Calculated properties

Sc on Al's site next to a vacancy of N in wurtzite AlN in P63mc (charge 0, spin 1/2, about Cs symmetry, nucleus: Al with 4 N at 1.86 to 1.90 Å, 3.26 Å from the atom with the most spin, mean of 2 alike) was studied in DD-PBE0 on HSE06 geometries (remark: the isotropic part lacks core polarization), where its isotropic ²⁷Al HFCC equals 9.57 MHz and its ²⁷Al anisotropic hyperfine constant b (A∥ = a + 2b) equals 0.80 MHz.
Tc on Al's site in α-Al2O3 in R-3c (charge 0, spin 1, about C1 symmetry, nucleus: Al with 6 O at 1.85 to 1.99 Å, 3.53 Å from the atom with the most spin) was studied in HSE06 (remark: the isotropic part lacks core polarization), where its isotropic ²⁷Al HFCC equals 6.51 MHz and its ²⁷Al anisotropic hyperfine constant b (A∥ = a + 2b) equals 0.82 MHz.